compound, space group, case, method, remark, result
MoSeTe, P-6m2, biaxially strained by +2% in the (0001) plane, PBE+D3(BJ), -, strain energy 9.585 meV/atom; average in-plane stress (tensile positive) 3.506 GPa
CoNi4Cu5, P-6m2, -, PBE, -, calculated band-gap energy 0.0 eV
CaPbTi2O6, Pmm2, -, mBJ, -, direction-averaged hole mass m_h (harmonic mean) 1.628 m₀
Ga5BAsSb5, Pmm2, -, LDA, -, ΔE_f 0.0 eV per atom
InGaSe3, I4/mcm, -, MACE-MPA-0 (machine-learned potential), doubtful: it relaxed to a cell whose proportions differ from the given one's by over 8%, lowest Γ-point phonon frequency excluding acoustic modes (imaginary reported as negative) -107.2 cm-1
protoenstatite (magnesium metasilicate), -, biaxially strained by -1.5% in the (010) plane, rigid-ion Morse (force field), -, strain energy 3.372 meV/atom; average in-plane stress (tensile positive) -3.321 GPa
ordered PbTe0.5Se0.5, Pmc21, -, r2SCAN, doubtful: it includes the strain energy of another functional's geometry, ΔE_f -0.6 eV per atom
GeSi2O6, C2, on the lattice of SnSi2O6, PBE0, -, calculated band-gap energy 6.9 eV